{"formula": "CsAuI2Cl", "sg": "No. 139", "xc": "PBE", "remark": "doubtful: the cell and its end members may not have kept one structure", "ΔE_mix vs. I4/mmm CsAuCl3 and I4/mmm CsAuI3 [meV/atom]": -1.367}